| crystal | system | theory | E_ZPE [eV] | smallest harmonic wavenumber [cm^-1] | highest normal-mode frequency (harmonic) [cm^-1] |
|---|---|---|---|---|---|
| gaseous RuOCl3⁻ | singlet, anion of: trichlorooxoruthenium | ωB97X-D3(BJ) | 0.180 | 88 | 1016 |